Simulation summary

high tridymite (silicon dioxide), +2.25% shear strain between [11-20] and [0001]
functional: BKS (force field)
energy relative to the unstrained cell: 1.257 meV/atom
shear stress: 1.057 GPa

tetragonal Hf2CN (P4/nmm, #129)
functional: LDA
density of states within about 0.4 eV of the Fermi level: 0.185 states/eV per atom

tetragonal ZnAt2 (I-42d, #122)
functional: LDA
remark: doubtful: it relaxed to a cell whose proportions differ from the given one's by over 8%
elastic Debye temperature: 107.9 K

tetragonal Co4FeW3 (I4/mmm, #139)
functional: GGA-PBEsol
longitudinal speed of sound in a polycrystal: 5.725 km/s
transverse speed of sound in a polycrystal: 3.086 km/s
elastic Debye temperature: 446.8 K